Computed values

formula  symmetry  measured  method  ρ_calc [g/cm^3]  energy relative to competing phases [meV per atom]  cohesive energy per atom [eV atom⁻¹]
beta-indium monoselenide  P63/mmc  density 5.55 g/cm³ (hexagonal)  r²SCAN+rVV10  5.44  -41  3.33